DFT results

1. InPd<sub>2</sub>Ti<sub>2</sub> (P4/mbm, tetragonal): r2SCAN per-atom electron population of the occupied Ti(3d) states 2.8, occupied Ti 3d band center relative to the Fermi level -2.05 eV, per-atom electron population of the occupied Pd(4d) states 9.2, occupied Pd 4d band center relative to the Fermi level -4.08 eV, per-atom electron population of the occupied In(5s) states 1.2, occupied In 5s band center relative to the Fermi level -6.12 eV
2. HfTaMo2 (P4/mmm): r2SCAN per-atom electron population of the occupied Hf(5d) states 3.0, occupied Hf 5d band center relative to the Fermi level -1.68 eV, per-atom electron population of the occupied Ta(5d) states 3.9, occupied Ta 5d band center relative to the Fermi level -2.01 eV, per-atom electron population of the occupied Mo(4d) states 5.3, occupied Mo 4d band center relative to the Fermi level -1.74 eV
3. GaTeSe<sub>2</sub> (P1, triclinic): r2SCAN+rVV10 per-atom electron population of the occupied Ga(4s) states 1.1, DOS-weighted average of E − E<sub>VBM</sub> over occupied Ga 4s states -7.16 eV, per-atom electron population of the occupied Ga(4p) states 1.8, per-atom electron population of the occupied Te(5s) states 1.9, DOS-weighted average of E − E<sub>VBM</sub> over occupied Te 5s states -10.76 eV, per-atom electron population of the occupied Te(5p) states 3.8
4. alpha-AgSO<sub>4</sub> (C2/c, monoclinic): r2SCAN per-atom electron population of the occupied Ag(4d) states 9.4, DOS-weighted average of E − E<sub>VBM</sub> over occupied Ag 4d states -2.86 eV, per-atom electron population of the occupied S(3p) states 1.2, DOS-weighted average of E − E<sub>VBM</sub> over occupied S 3p states -6.84 eV, per-atom electron population of the occupied O(2p) states 4.8, DOS-weighted average of E − E<sub>VBM</sub> over occupied O 2p states -3.73 eV
5. CrSrLi<sub>3</sub>N<sub>3</sub> (R-3, rhombohedral): r2SCAN per-atom electron population of the occupied Cr(3d) states 4.5, DOS-weighted average of E − E<sub>VBM</sub> over occupied Cr 3d states -3.84 eV, per-atom electron population of the occupied N(2p) states 4.5, DOS-weighted average of E − E<sub>VBM</sub> over occupied N 2p states -3.70 eV
6. BaBe(AsO4)F (Cc): r2SCAN per-atom electron population of the occupied O(2p) states 5.0, DOS-weighted average of E − E<sub>VBM</sub> over occupied O 2p states -1.91 eV, per-atom electron population of the occupied F(2p) states 5.7, DOS-weighted average of E − E<sub>VBM</sub> over occupied F 2p states -2.61 eV
7. TiMnGa (P63/mmc): r2SCAN per-atom electron population of the occupied Ti(3d) states 2.9, occupied Ti 3d band center relative to the Fermi level -1.56 eV, per-atom electron population of the occupied Mn(3d) states 5.6, occupied Mn 3d band center relative to the Fermi level -2.74 eV, per-atom electron population of the occupied Ga(4s) states 1.3, occupied Ga 4s band center relative to the Fermi level -7.01 eV
8. RbMgInO3 (Cmcm): r2SCAN per-atom electron population of the occupied Rb(4p) states 5.9, DOS-weighted average of E − E<sub>VBM</sub> over occupied Rb 4p states -9.35 eV, per-atom electron population of the occupied In(5s) states 0.6, DOS-weighted average of E − E<sub>VBM</sub> over occupied In 5s states -4.70 eV, per-atom electron population of the occupied In(5p) states 0.8, DOS-weighted average of E − E<sub>VBM</sub> over occupied In 5p states -2.69 eV
9. Pt<sub>2</sub>Ni (Pnma, orthorhombic): r2SCAN per-atom electron population of the occupied Ni(3d) states 8.7, occupied Ni 3d band center relative to the Fermi level -2.24 eV, per-atom electron population of the occupied Pt(5d) states 9.0, occupied Pt 5d band center relative to the Fermi level -3.54 eV
10. B2 PbS: r2SCAN per-atom electron population of the occupied Pb(6s) states 1.9, occupied Pb 6s band center relative to the Fermi level -7.38 eV, per-atom electron population of the occupied Pb(6p) states 1.5, per-atom electron population of the occupied S(3p) states 4.7, occupied S 3p band center relative to the Fermi level -1.90 eV
11. Ga<sub>2</sub>Au<sub>5</sub>La (Immm, orthorhombic): r2SCAN per-atom electron population of the occupied La(5d) states 2.0, occupied La 5d band center relative to the Fermi level -2.79 eV, per-atom electron population of the occupied La(4f) states 0.2, occupied La 4f band center relative to the Fermi level -2.04 eV, per-atom electron population of the occupied Au(5d) states 9.6, occupied Au 5d band center relative to the Fermi level -4.73 eV
12. C8H12O2 (P21/c): r2SCAN+rVV10 per-atom electron population of the occupied C(2p) states 2.8, DOS-weighted average of E − E<sub>VBM</sub> over occupied C 2p states -4.84 eV, per-atom electron population of the occupied H(1s) states 0.7, DOS-weighted average of E − E<sub>VBM</sub> over occupied H 1s states -5.24 eV, per-atom electron population of the occupied O(2p) states 4.4, DOS-weighted average of E − E<sub>VBM</sub> over occupied O 2p states -3.55 eV
13. Mn<sub>2</sub>UGe<sub>2</sub> (I4/mmm, tetragonal): r2SCAN per-atom electron population of the occupied Ge(4s) states 1.3, occupied Ge 4s band center relative to the Fermi level -9.18 eV, per-atom electron population of the occupied Ge(4p) states 3.1, occupied Ge 4p band center relative to the Fermi level -3.17 eV
14. Pd<sub>2</sub>RbSe<sub>3</sub> (R-3m, rhombohedral): r2SCAN+rVV10 per-atom electron population of the occupied Rb(4p) states 6.0, DOS-weighted average of E − E<sub>VBM</sub> over occupied Rb 4p states -10.93 eV, per-atom electron population of the occupied Pd(4d) states 8.9, DOS-weighted average of E − E<sub>VBM</sub> over occupied Pd 4d states -2.55 eV, per-atom electron population of the occupied Se(4p) states 4.5, DOS-weighted average of E − E<sub>VBM</sub> over occupied Se 4p states -2.53 eV
15. Cs3KCl4 (Cmmm): r2SCAN+rVV10 per-atom electron population of the occupied Cs(5p) states 6.0, DOS-weighted average of E − E<sub>VBM</sub> over occupied Cs 5p states -5.88 eV, per-atom electron population of the occupied K(3p) states 6.0, DOS-weighted average of E − E<sub>VBM</sub> over occupied K 3p states -11.20 eV, per-atom electron population of the occupied Cl(3p) states 5.8, DOS-weighted average of E − E<sub>VBM</sub> over occupied Cl 3p states -0.40 eV
16. Nb<sub>3</sub>TaN (P2/m, monoclinic): r2SCAN per-atom electron population of the occupied Ta(5d) states 3.9, occupied Ta 5d band center relative to the Fermi level -1.76 eV, per-atom electron population of the occupied Nb(4d) states 4.0, occupied Nb 4d band center relative to the Fermi level -2.34 eV, per-atom electron population of the occupied N(2p) states 4.0, occupied N 2p band center relative to the Fermi level -5.99 eV
17. Ba4Rh2Ag5 (P2/m): r2SCAN per-atom electron population of the occupied Ba(5p) states 6.0, occupied Ba 5p band center relative to the Fermi level -13.85 eV, per-atom electron population of the occupied Rh(4d) states 8.8, occupied Rh 4d band center relative to the Fermi level -1.70 eV, per-atom electron population of the occupied Ag(4d) states 9.9, occupied Ag 4d band center relative to the Fermi level -4.82 eV
18. GaIr<sub>2</sub>Sc<sub>4</sub> (R-3m, rhombohedral): r2SCAN per-atom electron population of the occupied Ga(4p) states 2.8, occupied Ga 4p band center relative to the Fermi level -2.52 eV
19. Sc<sub>6</sub>SiP<sub>2</sub>Te<sub>3</sub> (C2/m, monoclinic): r2SCAN per-atom electron population of the occupied Te(5s) states 1.7, occupied Te 5s band center relative to the Fermi level -12.19 eV, per-atom electron population of the occupied Te(5p) states 4.7, occupied Te 5p band center relative to the Fermi level -3.79 eV
20. tetragonal Ti<sub>2</sub>Ni<sub>2</sub>IrPdAl<sub>2</sub> (P-4m2): r2SCAN per-atom electron population of the occupied Ti(3d) states 2.9, occupied Ti 3d band center relative to the Fermi level -2.80 eV, per-atom electron population of the occupied Ni(3d) states 8.9, occupied Ni 3d band center relative to the Fermi level -2.41 eV, per-atom electron population of the occupied Ir(5d) states 8.0, occupied Ir 5d band center relative to the Fermi level -3.89 eV
21. PdRh<sub>2</sub>CoLa<sub>6</sub> (R3, rhombohedral): r2SCAN per-atom electron population of the occupied La(5d) states 2.1, occupied La 5d band center relative to the Fermi level -1.91 eV, per-atom electron population of the occupied La(4f) states 0.2, occupied La 4f band center relative to the Fermi level -1.90 eV, per-atom electron population of the occupied Co(3d) states 8.0, occupied Co 3d band center relative to the Fermi level -1.59 eV
22. Ni<sub>9</sub>NbSi<sub>2</sub> (P4/mmm, tetragonal): r2SCAN per-atom electron population of the occupied Nb(4d) states 4.4, occupied Nb 4d band center relative to the Fermi level -3.98 eV, per-atom electron population of the occupied Ni(3d) states 8.9, occupied Ni 3d band center relative to the Fermi level -2.50 eV, per-atom electron population of the occupied Si(3p) states 3.1, occupied Si 3p band center relative to the Fermi level -5.27 eV
23. TaPuBa<sub>2</sub>O<sub>6</sub> (C2/m, monoclinic): r2SCAN+U per-atom electron population of the occupied Ta(5d) states 2.3, DOS-weighted average of E − E<sub>VBM</sub> over occupied Ta 5d states -5.52 eV, per-atom electron population of the occupied O(2p) states 5.0, DOS-weighted average of E − E<sub>VBM</sub> over occupied O 2p states -4.09 eV
24. MnNaI<sub>4</sub> (C2/m, monoclinic): r2SCAN+U+rVV10 per-atom electron population of the occupied Mn(3d) states 5.3, occupied Mn 3d band center relative to the Fermi level -4.18 eV, per-atom electron population of the occupied I(5p) states 5.4, occupied I 5p band center relative to the Fermi level -1.67 eV